[r2SCAN+D3(BJ)] Al5As6In [P-3m1]: density of electronic states g(E) within roughly 0.4 eV on either side of the Fermi level = 0.194 states/eV per atom
[GGA-PBE] Hf4S2Se8Ti [P3m1]: density of electronic states g(E) within roughly 0.4 eV on either side of the Fermi level = 0.121 states/eV per atom
[LAK] AuPt2 [C2/c]: density of electronic states g(E) within roughly 0.4 eV on either side of the Fermi level = 1.083 states/eV per atom
[GGA-PBEsol] ordered Si0.5Ge0.25Sn0.25 [P3m1], neutral antisite tin on the silicon sublattice (next to 3 Ge and 1 Si), 32-atom supercell: density of electronic states g(E) within roughly 0.4 eV on either side of the Fermi level = 0.100 states/eV per atom
[vdW-DF-cx] AuCu4Y [F-43m], hafnium substituting for yttrium, 1 of 4 replaced: density of electronic states g(E) within roughly 0.4 eV on either side of the Fermi level = 0.466 states/eV per atom
[WC] CuAu-type BiNa: density of electronic states g(E) within roughly 0.4 eV on either side of the Fermi level = 0.378 states/eV per atom
[GGA-PBEsol] CGe2Pb2Sn [P3m1], phosphorus substituting for germanium (next to 4 Pb), x_P = 25%: density of electronic states g(E) within roughly 0.4 eV on either side of the Fermi level = 0.311 states/eV per atom
[r²SCAN] Ta5W3 [Im-3m]: density of electronic states g(E) within roughly 0.4 eV on either side of the Fermi level = 0.893 states/eV per atom
[GGA-PBEsol] C2Mo3P4Ti3 [P-3m1]: density of electronic states g(E) within roughly 0.4 eV on either side of the Fermi level = 0.427 states/eV per atom
[r²SCAN] tungsten carbide (WC) [F-43m]: density of electronic states g(E) within roughly 0.4 eV on either side of the Fermi level = 0.508 states/eV per atom
[r²SCAN] LaCu2Si2 [I4/mmm], As substituting for Si, 1 in 10: density of electronic states g(E) within roughly 0.4 eV on either side of the Fermi level = 0.231 states/eV per atom
[DFT-LDA] cubic Laves phase HfV2: density of electronic states g(E) within roughly 0.4 eV on either side of the Fermi level = 2.053 states/eV per atom
[GGA-PBEsol] ordered Ta0.5Nb0.5B [Amm2], chlorine substituting for boron (site 1 of 2), x_Cl = 7.14%: density of electronic states g(E) within roughly 0.4 eV on either side of the Fermi level = 0.337 states/eV per atom
[r²SCAN] Si2TaTi [P-6m2], gallium substituting for silicon, 1 of 18 replaced: density of electronic states g(E) within roughly 0.4 eV on either side of the Fermi level = 0.461 states/eV per atom
[PBE+D3] hexagonal close-packed zinc, (10-10) slab, thickness t = 9.1 Å: density of electronic states g(E) within roughly 0.4 eV on either side of the Fermi level = 0.315 states/eV per atom
[DFT-LDA] Br6MnNb [P-31m], sulfur substituting for bromine, x_S = 16.7%: density of electronic states g(E) within roughly 0.4 eV on either side of the Fermi level = 0.294 states/eV per atom, spin polarisation of the electronic states near the Fermi level = 25.94 %, total spin magnetic moment of the cell = 4.69 μB, highest spin magnetic moment among all atomic sites = 3.907 μB
[rev-vdW-DF2] AuGeSc [P63mc], neutral missing scandium atom, 36-atom supercell: density of electronic states g(E) within roughly 0.4 eV on either side of the Fermi level = 0.256 states/eV per atom
[AM05] TaNb3PN3 [Pm] (remark: doubtful: the average over energy may be far from the value at the Fermi level itself, and can even change the other way): density of electronic states g(E) within roughly 0.4 eV on either side of the Fermi level = 0.159 states/eV per atom
[GGA-PBEsol] Sc3Zr3FeTe2 [Amm2]: density of electronic states g(E) within roughly 0.4 eV on either side of the Fermi level = 1.022 states/eV per atom
[DFT-LDA] copper (Cu) [I4/mmm], ε_biaxial = -0.8%, strain plane (001): density of electronic states g(E) within roughly 0.4 eV on either side of the Fermi level = 0.292 states/eV per atom
[r²SCAN] CoNi2Si2Ti [Pmc21], neutral missing cobalt atom, 24-atom supercell: density of electronic states g(E) within roughly 0.4 eV on either side of the Fermi level = 0.677 states/eV per atom
[optB88-vdW] C3Ta2Ti [Immm], neutral hydrogen at an interstitial site, 30-atom supercell: density of electronic states g(E) within roughly 0.4 eV on either side of the Fermi level = 0.297 states/eV per atom
[PBE+D3(BJ)] vulcanite copper monotelluride [Pmmn]: density of electronic states g(E) within roughly 0.4 eV on either side of the Fermi level = 0.362 states/eV per atom
[GGA-PBEsol] AlMg [P2/m]: density of electronic states g(E) within roughly 0.4 eV on either side of the Fermi level = 0.432 states/eV per atom